{"compound": "ThSi2-type YSi₂", "method": "HSE06", "density of states within about 0.4 eV of the Fermi energy [states/eV per atom]": 0.321}
{"compound": "SrMgRh₂Ge₂", "space_group": "P4mm", "system": "neutral rhodium-on-magnesium antisite, supercell of 24 atoms", "method": "HSE06", "density of states within about 0.4 eV of the Fermi energy [states/eV per atom]": 0.277}
{"compound": "RuIr₃", "space_group": "P6₃/mmc", "method": "MS0", "density of states within about 0.4 eV of the Fermi energy [states/eV per atom]": 1.066}
{"compound": "Ta₅Ti", "space_group": "P6̄m2", "method": "r²SCAN", "density of states within about 0.4 eV of the Fermi energy [states/eV per atom]": 1.059}
{"compound": "Y₃Si", "space_group": "Pnma", "method": "r2SCAN+SOC", "density of states within about 0.4 eV of the Fermi energy [states/eV per atom]": 1.096}
{"compound": "Pt₃NiCuAl₃", "space_group": "R3", "method": "vdW-DF3-opt1", "density of states within about 0.4 eV of the Fermi energy [states/eV per atom]": 0.419}
{"compound": "SrAuBi", "space_group": "F-43m", "system": "neutral Sr vacancy, 24-atom cell", "method": "HSE06", "density of states within about 0.4 eV of the Fermi energy [states/eV per atom]": 0.307}
{"compound": "Ag", "space_group": "Fm3̄m", "system": "substitutional niobium impurity, 1 out of 27", "method": "PBEsol", "remark": "doubtful", "density of states within about 0.4 eV of the Fermi energy [states/eV per atom]": 0.464}
{"compound": "AuHf", "space_group": "P4/nmm", "method": "HSE06", "density of states within about 0.4 eV of the Fermi energy [states/eV per atom]": 0.367}
{"compound": "L12 Ni₃Si", "system": "iridium atom occupying a silicon lattice site, 1 out of 8", "method": "TASK", "density of states within about 0.4 eV of the Fermi energy [states/eV per atom]": 0.850}
{"compound": "Ta₅Nb₂C₇", "space_group": "R3̄m", "method": "rMS-RPBEl", "density of states within about 0.4 eV of the Fermi energy [states/eV per atom]": 0.316}
{"compound": "Ca2Mg25Sc18Ru9", "space_group": "Pm", "system": "far pair", "method": "r²SCAN", "density of states within about 0.4 eV of the Fermi energy [states/eV per atom]": 0.425, "pairwise interaction energy ΔE_int (positive = repulsive) [eV]": 0.103}
{"compound": "Ru2NiAgAl6", "space_group": "Amm2", "system": "neutral Ru vacancy (next to 9 Al, 1 Ni and 4 Ru), 30-atom cell", "method": "OFR2", "density of states within about 0.4 eV of the Fermi energy [states/eV per atom]": 0.274}
{"compound": "TaPt₃Se₈", "space_group": "P3̄m1", "system": "chlorine atom occupying a selenium lattice site (site 2 of 4), 1 out of 24", "method": "HSE06+D3(BJ)", "density of states within about 0.4 eV of the Fermi energy [states/eV per atom]": 0.279}
{"compound": "PtNi₃Al₄", "space_group": "I4/mmm", "method": "vdW-DF-cx", "density of states within about 0.4 eV of the Fermi energy [states/eV per atom]": 0.422}
{"compound": "CoPdGe₄", "space_group": "R3̄m", "system": "neutral missing palladium atom, supercell of 24 atoms", "method": "PBEsol", "remark": "doubtful: it relaxed to a cell whose proportions differ from the given one's by over 8%", "density of states within about 0.4 eV of the Fermi energy [states/eV per atom]": 0.433}
{"compound": "Hf5Si4", "space_group": "P-31m", "system": "neutral O interstitial, 54-atom cell", "method": "r²SCAN", "density of states within about 0.4 eV of the Fermi energy [states/eV per atom]": 0.408}
{"compound": "K2N2F", "space_group": "P-1", "method": "HSE06", "density of states within about 0.4 eV of the Fermi energy [states/eV per atom]": 0.326}
{"compound": "Rh3Zn2Al", "space_group": "Cmmm", "method": "HSE06", "density of states within about 0.4 eV of the Fermi energy [states/eV per atom]": 0.264}
{"compound": "FePtPd₂", "space_group": "P4/mmm", "system": "neutral palladium-on-iron antisite, supercell of 32 atoms", "method": "BEEF-vdW", "density of states within about 0.4 eV of the Fermi energy [states/eV per atom]": 0.994, "spin polarization ratio near the Fermi energy [%]": -38.03, "net spin magnetic moment per cell [Bohr magnetons]": 29.84, "largest local spin magnetic moment μ_spin [Bohr magnetons]": 3.227}
{"compound": "Hf₃Nb₄C₂N₅", "space_group": "Cm", "system": "neutral missing hafnium atom (site 2 of 3), supercell of 42 atoms", "method": "HSEsol", "density of states within about 0.4 eV of the Fermi energy [states/eV per atom]": 0.241}
{"compound": "Sr₂CuSi", "space_group": "R3m", "method": "r2SCAN+SOC", "density of states within about 0.4 eV of the Fermi energy [states/eV per atom]": 0.594}
{"compound": "La₂CuZn₄Ga₃", "space_group": "P4̄m2", "system": "neutral missing gallium atom (4-fold site), supercell of 30 atoms", "method": "PBEsol", "density of states within about 0.4 eV of the Fermi energy [states/eV per atom]": 0.520}
{"compound": "ScNiAl", "space_group": "P31m", "system": "neutral missing nickel atom (9-fold site), supercell of 27 atoms", "method": "HSE06", "density of states within about 0.4 eV of the Fermi energy [states/eV per atom]": 0.533}